Within r2SCAN+rVV10, the band of the antisymmetric Si-Cl stretch of Cl bonded to Si (one mode per cell) at the reacting site before the step O-H* + O-Si(nPr)Cl2* → (O)2Si(nPr)Cl* + HCl (earlier: Si(nPr)Cl3 binds at O-H and loses Cl as HCl) on amorphous SiO2 surface with 4.1 OH groups per nm² (lateral cell size 1.5 nm²) (remark: one small patch, and a learned potential made the glass) is found to have an average bond length for the stretching mode of 2.051 Å, an axial component of the bond's Cartesian interatomic force constant of 14.1 eV/Å² and a fraction of the band's vibrational character from the assigned motion of 78 %.